{"compound": "unimolecular decomposition of C3H6(g) to CH3CCH2(g) and H(g)", "system": "parent molecule: propene", "method": "B2GP-PLYP-D3(BJ)//ωB97X-D3(BJ)", "remark": "not checked against measurements", "bond dissociation energy at 0 K [eV]": 4.50}
{"compound": "unimolecular decomposition of OsI4(g) to OsI3(g) and I(g)", "method": "r²SCAN-D4//ωB97X-D3(BJ)", "remark": "not checked against measurements", "bond dissociation energy at 0 K [eV]": 2.31}
{"compound": "the gas-phase dissociation Mo(C2H4)(CO)4 → Mo(CO)4 + C2H4", "method": "r²SCAN-D4//ωB97X-D3(BJ)", "remark": "not checked against measurements", "bond dissociation energy at 0 K [eV]": 1.33}
{"compound": "gas-phase dissociation EtCpH → C7H9 (SMILES C[CH]C1=CC=CC1) + H", "system": "parent molecule: 1-ethylcyclopentadiene", "method": "ωB97M-V//ωB97X-D3(BJ)", "remark": "not checked against measurements", "bond dissociation energy at 0 K [eV]": 3.34}
{"compound": "gas-phase dissociation SiF2(OtBu) → SiF2 + OtBu", "method": "r²SCAN-D4//ωB97X-D3(BJ)", "remark": "not checked against measurements", "bond dissociation energy at 0 K [eV]": 3.10}
{"compound": "the gas-phase dissociation Mo(CO)5(PMe3) → Mo(CO)5 + PMe3", "method": "ωB97M-V//ωB97X-D3(BJ)", "remark": "not checked against measurements", "bond dissociation energy at 0 K [eV]": 1.93}
{"compound": "the gas-phase dissociation PbOCl → PbO + Cl", "method": "PBE0-D3(BJ)//ωB97X-D3(BJ)", "remark": "not checked against measurements", "bond dissociation energy at 0 K [eV]": 2.12}
{"compound": "unimolecular decomposition of IrO2Br2(g) to IrOBr2(g) and O(g)", "method": "ωB97M-V//ωB97X-D3(BJ)", "remark": "not checked against measurements", "bond dissociation energy at 0 K [eV]": 3.01}
{"compound": "unimolecular decomposition of GeCl2Br(g) to GeClBr(g) and Cl(g)", "method": "PBE0-D3(BJ)//ωB97X-D3(BJ)", "remark": "not checked against measurements", "bond dissociation energy at 0 K [eV]": 2.08}
{"compound": "reaction SiF(SH)(g) → SiF(g) + SH(g)", "method": "B2GP-PLYP-D3(BJ)//ωB97X-D3(BJ)", "remark": "not checked against measurements", "bond dissociation energy at 0 K [eV]": 3.68}
{"compound": "unimolecular decomposition of CHFClBr(g) to CHFCl(g) and Br(g)", "method": "r²SCAN-D4//ωB97X-D3(BJ)", "remark": "not checked against measurements", "bond dissociation energy at 0 K [eV]": 2.64}
{"compound": "the gas-phase dissociation CoCl(tmeda) → CoCl + tmeda", "system": "tmeda: tetramethylethylenediamine", "method": "ωB97M-V//ωB97X-D3(BJ)", "remark": "not checked against measurements; the double hybrid and the other functionals disagree", "bond dissociation energy at 0 K [eV]": 2.14}
{"compound": "the gas-phase dissociation ZnCpMe → ZnMe + Cp", "method": "PBE0-D3(BJ)//ωB97X-D3(BJ)", "remark": "not checked against measurements", "bond dissociation energy at 0 K [eV]": 2.98}
{"compound": "gas-phase dissociation RuCpMe(CO)2 → RuMe(CO)2 + Cp", "method": "PBE0-D3(BJ)//ωB97X-D3(BJ)", "remark": "not checked against measurements", "bond dissociation energy at 0 K [eV]": 4.10}
{"compound": "gas-phase dissociation BMe(OEt) → B(OEt) + CH3", "method": "ωB97M-V//ωB97X-D3(BJ)", "remark": "not checked against measurements", "bond dissociation energy at 0 K [eV]": 2.28}
{"compound": "unimolecular decomposition of GeCl3(NiPr2)(g) to GeCl2(NiPr2)(g) and Cl(g)", "method": "PBE0-D3(BJ)//ωB97X-D3(BJ)", "remark": "not checked against measurements", "bond dissociation energy at 0 K [eV]": 3.70}
{"compound": "reaction W(CO)(PH3)(g) → W(PH3)(g) + CO(g)", "method": "CCSD(T)//ωB97X-D3(BJ)", "remark": "not checked against measurements; a ground state's spin is unsure", "bond dissociation energy at 0 K [eV]": 1.58}
{"compound": "gas-phase dissociation HfCp(NH2)2 → Hf(NH2)2 + Cp", "method": "B2GP-PLYP-D3(BJ)//ωB97X-D3(BJ)", "remark": "not checked against measurements; the spin-orbit correction may lower a closed shell slightly too much", "bond dissociation energy at 0 K [eV]": 4.41}
{"compound": "gas-phase dissociation AlMe2(NH2) → AlMe2 + NH2", "method": "B2GP-PLYP-D3(BJ)//ωB97X-D3(BJ)", "remark": "not checked against measurements", "bond dissociation energy at 0 K [eV]": 4.65}
{"compound": "gas-phase dissociation In(CH2Ph)Cl2 → InCl2 + CH2Ph", "method": "ωB97M-V//ωB97X-D3(BJ)", "remark": "not checked against measurements", "bond dissociation energy at 0 K [eV]": 2.17}
{"compound": "the gas-phase dissociation Mo(CO)(N2) → Mo(CO) + N2", "method": "r²SCAN-D4//ωB97X-D3(BJ)", "remark": "not checked against measurements; a ground state's spin is unsure", "bond dissociation energy at 0 K [eV]": 1.02}
{"compound": "unimolecular decomposition of VO(NH2)(g) to V(NH2)(g) and O(g)", "method": "B2GP-PLYP-D3(BJ)//ωB97X-D3(BJ)", "remark": "not checked against measurements", "bond dissociation energy at 0 K [eV]": 6.49}
{"compound": "gas-phase dissociation Ru(chd)(CO)3 → Ru(chd)(CO)2 + CO", "system": "chd: 1,3-cyclohexadiene", "method": "ωB97M-V//ωB97X-D3(BJ)", "remark": "not checked against measurements", "bond dissociation energy at 0 K [eV]": 1.62}
{"compound": "unimolecular decomposition of AlCl(NH3)(g) to Al(NH3)(g) and Cl(g)", "method": "ωB97M-V//ωB97X-D3(BJ)", "remark": "not checked against measurements; a structure keeps a stray imaginary mode", "bond dissociation energy at 0 K [eV]": 5.27}